First-principles data

We ran r²SCAN on r²SCAN+rVV10 geometries on the reaction Al-N + H2O → Al-OH + H-N of one molecule with one Al-N bond in amorphous phase of Al3O3N (single typical site, bond length 1.82 Å, target Al coordination: 2 O and 2 N, leaving N coordination: 4 Al, angles to the bond at N: 106°, 115°, 127°) (remark: barely checked against measurements; a learned potential made the glass; other bonds change too; probably about 0.2 eV too low, to judge by coupled cluster on molecules; the search is unsure in glasses with a metal; includes the molecule's move from another atom, where it may react more easily; the attacked bond doesn't fully break) and found that its activation barrier (from the molecule's lowest state beside the bond) is 1.50 eV.

When an O atom (bonded to 2 In and 1 Ga; 3.92 Å from the defect) at interstitial H (charge -1; as a hydroxyl; nearest metals Zn at 2.4 Å, Ga at 2.5 Å, In at 2.7 Å, In at 2.7 Å and In at 2.7 Å) in amorphous multicomponent oxide with In, Ga and Zn cations in a mole ratio of 2:1:3 is calculated with LAK on r²SCAN geometries (remark: such values missed their lab check; a learned potential made the glass; metals trap two of the electrons, and in HSE06 such forms are almost never as stable as charge +1; includes a lasting rearrangement of the glass), the quadrupole coupling C_Q of ¹⁷O is 4.36 MHz.

When an O vacancy near the interface of amorphous HfO2 on amorphous In3GaZn2O8 (5.1 Å into the amorphous HfO2 from interface 1, total charge +2, reaction: H in the O vacancy + H on a nearby anion → the vacancy + H2) is calculated with r²SCAN + transition-state theory with a kT/h prefactor (remark: one path at one site in one model; the reactants have a lower arrangement; not checked against measurements), the log10 of the zero-point-corrected forward rate per second (at 125 °C) is 8.5 and the log10 of the zero-point-corrected forward rate per second (at 400 °C) is 10.5.

We ran DFT-HSE06 on the Mn_Si defect in β-silicon nitride [P63/m] (charge -2, spin 5/2, about Cs symmetry, nucleus: Mn with 4 N at 1.97 to 1.99 Å, part of the defect and with the most spin) (remark: transition-metal guests' couplings missed their lab check; the orbital term is left out, and may be large) and found that its principal ⁵⁵Mn hyperfine value (smallest in size) is -108 MHz, its principal ⁵⁵Mn hyperfine value (middle in size) is -111 MHz, its principal ⁵⁵Mn hyperfine value (largest in size) is -113 MHz and its core-polarization part of the isotropic ⁵⁵Mn hyperfine coupling is -220 MHz.

When a near-interface Si dangling bond backed by three Si, HfO2 on Si(001) (0.7 Å into the Si from interface 2, the lower (001) face of Si against HfO2, total charge 0, reaction: Si• + H2O → Si-OH + H) is calculated with LC-ωPBE (remark: one path at one site in one model; the released atom ends up bonded, not free; an end point may not be fully relaxed; more than one step, with one saddle converged; not checked against measurements), the energy of the transition state relative to the neutral dangling bond alone and H2O in the gas is -0.26 eV.

We ran r²SCAN+rVV10 on the reaction O-H* + InEt3 → O-InEt2* + C2H6 (first ligand exchange) on hydroxylated rutile SnO2(110) with 4.7 terminal and 4.7 bridging OH groups per nm² (lateral cell area of 1.29 nm²) (remark: other bonds change too; sensitive to the slab's thickness) and found that its Bader charge of the reacting H atom at the transition state is 0.51 e, its Bader charge of the reacting In atom at the transition state is 1.35 e and its Bader charge of the reacting C atom at the transition state is -0.44 e.

When a Zn atom (bonded to 4 O at 1.90 to 2.02 Å) in amorphous InGaZnO4 (defect-free, quenched sample 6) is calculated with DFT-r2SCAN (remark: such values missed their lab check; a learned potential made the glass), the quadrupole coupling C_Q of ⁶⁷Zn is 25.5 MHz and the field-gradient asymmetry η is 0.31.

We ran transition-state theory on r²SCAN+rVV10 on the reaction Ru(chd)(CO)3 → Ru(chd)(CO)2* + CO* (Ru(chd)(CO)3 = tricarbonyl(1,3-cyclohexadiene)ruthenium) on bare W(110) (1.13 nm² cell, gas at 10 Pa) (remark: this method missed its lab check on sticking probabilities) and found that its Arrhenius activation energy of the reaction from the adsorbed state (250 °C) is 0.38 eV, its log10 of the prefactor of the reaction from the adsorbed state in s⁻¹ (250 °C) is 13.2, its log10 of the rate constant of the reaction from the adsorbed state in s⁻¹ (250 °C) is 9.6, its log10 of the reverse rate constant in s⁻¹ (250 °C) is 6.1 and its log10 of the forward rate per site in s⁻¹, ignoring the reverse reaction (250 °C) is 4.2.

We ran LC-ωPBE-D3(BJ)/SMD//B3LYP-D4 with no outer waters on the aqueous conversion of [Hf(C2H3O2)2(OH)2(H2O)2] (pentagonal bipyramidal, singlet, ligand bound by 3 carboxyl O) to [Hf(C2H3O2)2(OH)2(H2O)] (pentagonal bipyramidal, singlet, ligand bound by 4 carboxyl O) (balanced by liquid water; ligand, in any protonation state: acetate) (remark: not checked against measurements) and found that its standard Gibbs energy change at 25 °C is 1.7 kJ/mol.

We ran harmonic transition-state theory on RPBE//rev-vdW-DF2 on the reaction Ru(Cp)* → Ru(cyclo[CCHCHCHCH])* + H* on Ru(10-11) and found that its log10 of the forward rate constant in s⁻¹ (200 °C) is 0.8, its log10 of the forward rate constant in s⁻¹ (300 °C) is 2.8, its log10 of the forward rate constant in s⁻¹ (400 °C) is 4.2 and its log10 of the backward rate constant in s⁻¹ (300 °C, per site at unit coverages) is 6.9.

When interstitial Cl in HfSi [Pnma] is calculated with DFT-PBEsol (remark: not checked against measurements), the formation energy relative to that of Cl's most stable site (extreme Hf-rich limit, where a native defect costs no energy) is 5.00 eV, the formation energy relative to that of Cl's most stable site (extreme Si-rich limit, where a native defect costs no energy) is 2.68 eV and the formation energy relative to that of Cl's most stable site (chemical potentials midway between their two extremes) is 3.11 eV.

We ran r²SCAN ΔSCF on r²SCAN+rVV10 geometries on an O atom (bonded to H and C) of gaseous 1-dimethylamino-2-propanol (Hdmap) (isolated molecular species) and found that its core-level O 1s binding energy (from the vacuum level, calibrated to one measured line) is 537.85 eV, its core-level O 1s binding-energy shift (relative to O bonded to 2 H in gaseous H2O) is -2.05 eV, its initial-state part of the O 1s shift (relative to O bonded to 2 H in gaseous H2O) is -0.61 eV and its final-state (screening) part of the O 1s shift (relative to O bonded to 2 H in gaseous H2O) is -1.44 eV.

We ran r²SCAN+rVV10 on polar orthorhombic (Pca21) HfO2 ((101) film at +1% biaxial strain, uniform polarization reversal with oxygen crossing the cation planes, through Pbcm) (remark: this method missed its lab check; real films switch at far lower fields) and found that its intrinsic coercive field from the path's steepest slope (forward) is 18.7 MV/cm and its intrinsic coercive field from the path's steepest slope (backward) is 18.7 MV/cm.

When the reaction B2H6 → B2H5* + H* (in which further bonds part too, opening one of the surface's Si-O bonds) on dried non-crystalline SiO2 featuring exposed, strained Si sites and free OH groups at an areal density of 1.4 nm⁻² (slab cell with a surface area of 1.45 nm²) is calculated with HSE06-D3(BJ)//r²SCAN+rVV10 (remark: r2SCAN+rVV10 missed its lab check on barriers; one patch of a glass that a learned potential made; the slab has a lower form), the activation barrier (from the adsorbed state) is 0.60 eV and the transition-state energy (relative to the separated reactants) is 0.15 eV.

When trimethylaluminium adsorbed on a full inhibitor layer of (dimethylamino)trimethylsilane (bound by SiMe3(NMe2) + H* → SiC3H9* + C2H7N; 2.7 per nm²) on amorphous Al2O3 with 7.2 OH per 100 Å² of surface (slab cell with a surface area of 1.11 nm²) is calculated with optB88-vdW//r²SCAN+rVV10 (remark: not checked against measurements; one patch of a glass that a learned potential made; the slab has a lower form), the molecular adsorption energy (negative if bound) is -0.89 eV.

We ran ωB97M-V//ωB97X-D3(BJ) on cleavage of the GeBr–Cl bond in gas-phase GeClBr (remark: not checked against measurements) and found that its bond dissociation energy at 0 K is 4.02 eV.